Computed values

| Crystal | Symmetry | Theory | Remark | Result |
|---|---|---|---|---|
| MnFe₆Co | I4/mmm | DFT-PBEsol | - | density of states within about 0.4 eV of the Fermi level 1.058 states/eV per atom; spin polarisation near the Fermi level 32.24 %; largest spin moment on one atom 2.232 μB |
| barium bismuth oxide | P1̄ | optB86b-vdW | - | density of states within about 0.4 eV of the Fermi level 0.065 states/eV per atom |
| MgAu₂Bi | P4/mmm | MS0 | doubtful | density of states within about 0.4 eV of the Fermi level 0.344 states/eV per atom |
| Sn₃Si₂C | Cm | DFT (LDA) | - | density of states within about 0.4 eV of the Fermi level 0.420 states/eV per atom |